DFT results

crystal  symmetry  method  remark  excess enthalpy over a mechanical mixture of Imm2 In5P2Sb3 and Imm2 Al5P2Sb3 [meV per atom]
orthorhombic Al4InP2Sb3  Imm2, #44  rSCAN  doubtful: it includes the strain energy of another functional's geometry  13.37